Q: What does HSE give for the complex formed by a tin-for-hafnium substitution and a sulfur-for-oxygen substitution in m-HfO2 (charge +1, spin 1/2, on the O site with 3 Hf at a mean 2.08 Å, about C1 symmetry, nucleus: O with 2 Hf at 2.08 to 2.09 Å, 1 Sn at 2.22 Å and 1 S at 2.37 Å, 2.37 Å from the atom with the most spin) (remark: this charge is never the stable one)?
A: The principal component of A(¹⁷O) with the smallest absolute value is -0.49 MHz, the ¹⁷O A-tensor eigenvalue of intermediate magnitude is 0.79 MHz, the largest-magnitude principal value of the ¹⁷O hyperfine tensor is -175 MHz and the core-polarisation term of the isotropic ¹⁷O HFCC is 50.5 MHz.

Q: What does HSE give for the complex formed by an aluminum vacancy and a gallium-for-aluminum substitution in corundum (Al2O3) (charge 0, spin 3/2, about C1 symmetry, nucleus: O with 3 Al at 1.86 to 1.93 Å, 3.28 Å from the atom with the most spin) (remark: a state with opposed spins is lower; the ground state is unsure)?
A: The principal component of A(¹⁷O) with the smallest absolute value is 24.3 MHz, the ¹⁷O A-tensor eigenvalue of intermediate magnitude is 24.4 MHz, the largest-magnitude principal value of the ¹⁷O hyperfine tensor is -96.9 MHz and the core-polarisation term of the isotropic ¹⁷O HFCC is 33.8 MHz.

Task: estimate the HSE result for the complex formed by an aluminum-for-hafnium substitution and an aluminum-for-hafnium substitution in ordered Hf0.5Zr0.5O2 (Pc, monoclinic) (polar orthorhombic phase, Hf and Zr in alternate (001) planes, charge -1, spin 1/2, about C1 symmetry, nucleus: O with 1 Al at 1.86 Å and 1 Zr at 2.22 Å, with the most spin) (remark: this charge is never the stable one).
Answer: principal component of A(¹⁷O) with the smallest absolute value 65.7 MHz, ¹⁷O A-tensor eigenvalue of intermediate magnitude 66.3 MHz, largest-magnitude principal value of the ¹⁷O hyperfine tensor -274 MHz and core-polarisation term of the isotropic ¹⁷O HFCC 97.4 MHz

Task: estimate the HSE result for the complex formed by a gallium interstitial and a nitrogen-for-oxygen substitution in β-Ga2O3 (C2/m, monoclinic) (charge +1, spin 1/2, on the O site with 3 Ga at a mean 1.87 Å, about Cs symmetry, nucleus: O with 3 Ga at 1.81 to 1.94 Å, 4.41 Å from the atom with the most spin, mean of 4 alike) (remark: this charge is never the stable one).
Answer: principal component of A(¹⁷O) with the smallest absolute value -4.28 MHz, ¹⁷O A-tensor eigenvalue of intermediate magnitude -4.31 MHz, largest-magnitude principal value of the ¹⁷O hyperfine tensor -5.41 MHz and core-polarisation term of the isotropic ¹⁷O HFCC 0.14 MHz